formula; space group; method; result
monoclinic Mo2Rh4Pt3; C2/m, monoclinic; r²SCAN; "imaginary part of the dielectric constant due to interband transitions at 0.5 eV 199; imaginary part of the dielectric constant due to interband transitions at 0.75 eV 100; imaginary part of the dielectric constant due to interband transitions at 1 eV 71; imaginary part of the dielectric constant due to interband transitions at 1.25 eV 62; imaginary part of the dielectric constant due to interband transitions at 1.5 eV 59; imaginary part of the dielectric constant due to interband transitions at 2 eV 42"
orthorhombic Mg6Rh5In; Immm, orthorhombic; r²SCAN; "imaginary part of the dielectric constant due to interband transitions at 3 eV 7.7; imaginary part of the dielectric constant due to interband transitions at 5 eV 5.3"
monoclinic PdCu2Au2Zn2; C2/m, monoclinic; r²SCAN; "imaginary part of the dielectric constant due to interband transitions at 3 eV 8.0; imaginary part of the dielectric constant due to interband transitions at 5 eV 5.2"
La2CoInGa; P4/mmm; r²SCAN; "imaginary part of the dielectric constant due to interband transitions at 3 eV 10; imaginary part of the dielectric constant due to interband transitions at 5 eV 7.9"
tetragonal ScZrAs2; I41/amd, tetragonal; r²SCAN; "imaginary part of the dielectric constant due to interband transitions at 0.5 eV 27; imaginary part of the dielectric constant due to interband transitions at 0.75 eV 16; imaginary part of the dielectric constant due to interband transitions at 1 eV 9.3; imaginary part of the dielectric constant due to interband transitions at 1.25 eV 7.9; imaginary part of the dielectric constant due to interband transitions at 1.5 eV 7.5; imaginary part of the dielectric constant due to interband transitions at 2 eV 8.9"
tetragonal NiRhO4; I41md, tetragonal; r²SCAN+U; "imaginary part of the dielectric constant due to interband transitions at 3 eV 5.6; imaginary part of the dielectric constant due to interband transitions at 5 eV 7.6"
monoclinic SrAgGa; C2/m, monoclinic; r²SCAN; "imaginary part of the dielectric constant due to interband transitions at 0.5 eV 37; imaginary part of the dielectric constant due to interband transitions at 0.75 eV 32; imaginary part of the dielectric constant due to interband transitions at 1 eV 34; imaginary part of the dielectric constant due to interband transitions at 1.25 eV 26; imaginary part of the dielectric constant due to interband transitions at 1.5 eV 22; imaginary part of the dielectric constant due to interband transitions at 2 eV 16"
monoclinic Nb2VW2Mo4; C2/m, monoclinic; r²SCAN; "imaginary part of the dielectric constant due to interband transitions at 0.5 eV 61; imaginary part of the dielectric constant due to interband transitions at 0.75 eV 41; imaginary part of the dielectric constant due to interband transitions at 1 eV 34; imaginary part of the dielectric constant due to interband transitions at 1.25 eV 36; imaginary part of the dielectric constant due to interband transitions at 1.5 eV 32; imaginary part of the dielectric constant due to interband transitions at 2 eV 26"
orthorhombic Ag6Au5Ga; Immm, orthorhombic; r²SCAN; "imaginary part of the dielectric constant due to interband transitions at 3 eV 4.6; imaginary part of the dielectric constant due to interband transitions at 5 eV 4.3"
rhombohedral Sc8C3O4N; R-3m, rhombohedral; r²SCAN; "imaginary part of the dielectric constant due to interband transitions at 3 eV 6.0; imaginary part of the dielectric constant due to interband transitions at 5 eV 5.9"
monoclinic Sr2Tc2Ge2N; C2/m, monoclinic; r²SCAN; "imaginary part of the dielectric constant due to interband transitions at 0.5 eV 27; imaginary part of the dielectric constant due to interband transitions at 0.75 eV 18; imaginary part of the dielectric constant due to interband transitions at 1 eV 20; imaginary part of the dielectric constant due to interband transitions at 1.25 eV 17; imaginary part of the dielectric constant due to interband transitions at 1.5 eV 14; imaginary part of the dielectric constant due to interband transitions at 2 eV 15"
rhombohedral LaMg2Au4In; R-3m, rhombohedral; r²SCAN; "imaginary part of the dielectric constant due to interband transitions at 3 eV 8.7; imaginary part of the dielectric constant due to interband transitions at 5 eV 4.4"
orthorhombic Ca4PdGa3; Pmm2, orthorhombic; r²SCAN; "imaginary part of the dielectric constant due to interband transitions at 0.5 eV 45; imaginary part of the dielectric constant due to interband transitions at 0.75 eV 41; imaginary part of the dielectric constant due to interband transitions at 1 eV 33; imaginary part of the dielectric constant due to interband transitions at 1.25 eV 21; imaginary part of the dielectric constant due to interband transitions at 1.5 eV 15; imaginary part of the dielectric constant due to interband transitions at 2 eV 14"
Fe8Si; I4/mmm; r²SCAN; "imaginary part of the dielectric constant due to interband transitions at 3 eV 14; imaginary part of the dielectric constant due to interband transitions at 5 eV 6.6"
orthorhombic Pt5AgP2; Immm, orthorhombic; r²SCAN; "imaginary part of the dielectric constant due to interband transitions at 3 eV 12; imaginary part of the dielectric constant due to interband transitions at 5 eV 8.4"
hexagonal CsCr3F9; P6/mmm, hexagonal; r²SCAN+U; "imaginary part of the dielectric constant due to interband transitions at 0.5 eV 0.01; imaginary part of the dielectric constant due to interband transitions at 0.75 eV 1.3; imaginary part of the dielectric constant due to interband transitions at 1 eV 2.2; imaginary part of the dielectric constant due to interband transitions at 1.25 eV 1.0; imaginary part of the dielectric constant due to interband transitions at 1.5 eV 0.26; imaginary part of the dielectric constant due to interband transitions at 2 eV 0.06"
L10 PdPt; P4/mmm, tetragonal; r²SCAN; "imaginary part of the dielectric constant due to interband transitions at 0.5 eV 95; imaginary part of the dielectric constant due to interband transitions at 0.75 eV 65; imaginary part of the dielectric constant due to interband transitions at 1 eV 48; imaginary part of the dielectric constant due to interband transitions at 1.25 eV 38; imaginary part of the dielectric constant due to interband transitions at 1.5 eV 31; imaginary part of the dielectric constant due to interband transitions at 2 eV 19"
orthorhombic YZr5Zn6; Immm, orthorhombic; r²SCAN; "imaginary part of the dielectric constant due to interband transitions at 3 eV 15; imaginary part of the dielectric constant due to interband transitions at 5 eV 6.3"
La3IrAl3Si2; P-62m; r²SCAN; "imaginary part of the dielectric constant due to interband transitions at 3 eV 21; imaginary part of the dielectric constant due to interband transitions at 5 eV 8.7"
cubic TaNb6Pd; Pm-3, cubic; r²SCAN; "imaginary part of the dielectric constant due to interband transitions at 3 eV 16; imaginary part of the dielectric constant due to interband transitions at 5 eV 14"
monoclinic LaY2Ni4Al2; C2/m, monoclinic; r²SCAN; "imaginary part of the dielectric constant due to interband transitions at 3 eV 12; imaginary part of the dielectric constant due to interband transitions at 5 eV 5.3"
orthorhombic CoNi; Pmma, orthorhombic; r²SCAN; "imaginary part of the dielectric constant due to interband transitions at 0.5 eV 25; imaginary part of the dielectric constant due to interband transitions at 0.75 eV 29; imaginary part of the dielectric constant due to interband transitions at 1 eV 35; imaginary part of the dielectric constant due to interband transitions at 1.25 eV 41; imaginary part of the dielectric constant due to interband transitions at 1.5 eV 43; imaginary part of the dielectric constant due to interband transitions at 2 eV 29"
monoclinic NbSe3; P21/m, monoclinic; r²SCAN+rVV10; "imaginary part of the dielectric constant due to interband transitions at 0.5 eV 9.6; imaginary part of the dielectric constant due to interband transitions at 0.75 eV 6.7; imaginary part of the dielectric constant due to interband transitions at 1 eV 7.5; imaginary part of the dielectric constant due to interband transitions at 1.25 eV 6.3; imaginary part of the dielectric constant due to interband transitions at 1.5 eV 7.1; imaginary part of the dielectric constant due to interband transitions at 2 eV 9.7"
monoclinic ordered W0.5Mo0.5; C2/m, monoclinic; r²SCAN; "imaginary part of the dielectric constant due to interband transitions at 0.5 eV 21; imaginary part of the dielectric constant due to interband transitions at 0.75 eV 25; imaginary part of the dielectric constant due to interband transitions at 1 eV 21; imaginary part of the dielectric constant due to interband transitions at 1.25 eV 18; imaginary part of the dielectric constant due to interband transitions at 1.5 eV 20; imaginary part of the dielectric constant due to interband transitions at 2 eV 29"